Calculated properties

Ni4VHf3 (space group No. 123); DFT-HSE06; net magnetization: 0.44 μ_B/atom
FeCs3S4 (space group No. 139); DFT-HSE06 (remark: not the ground state); net magnetization: 0.62 μ_B/atom